First-principles data

## gas-phase reaction Zr(iPr)(OMe)3 → Zr(OMe)3 + iPr
a collision-limit estimate on ωB97M-V//PBE0-D3(BJ) results
remark: not checked against measurements
upper-limit estimate of log10(k∞ / s⁻¹) at T = 400 °C: -0.3

## gaseous AlCl3, name: aluminium trichloride
binary-encounter-Bethe (BEB) theory on G0W0 levels//ωB97X-D3(BJ) results
remark: not checked against measurements
electron-impact total ionization cross section (TICS) at 15 eV: 1.33 Å²
electron-impact total ionization cross section (TICS) at 20 eV: 4.56 Å²
electron-impact total ionization cross section (TICS) at 30 eV: 8.73 Å²
electron-impact total ionization cross section (TICS) at 50 eV: 11.9 Å²
electron-impact total ionization cross section (TICS) at 70 eV: 12.3 Å²
electron-impact total ionization cross section (TICS) at 100 eV: 11.7 Å²